Simulation summary

orthorhombic YbNiGe₂ (space group Immm) was studied in DFT-r2SCAN, where its colour CIELAB (L*) equals 75, its colour CIELAB (a*) equals 2, its colour CIELAB (b*) equals 4 and its colour CIELAB (C*) equals 5.